## rearranged, initially bare monoclinic HfO2(001) surface at an adsorbed HF coverage of 8.5 nm⁻², 1.05 nm² cell
r²SCAN+rVV10 results
remark: a rebuilt layer, which a real surface needn't reach; from a provisional projection
mean ICOHP of the intact O–Hf back bonds before modification, for surface O bonded to 1 H of the added atoms: -7.22 eV
mean ICOHP of remaining oxygen–hafnium back bonds after the modification at surface O attached to 1 added H: -4.91 eV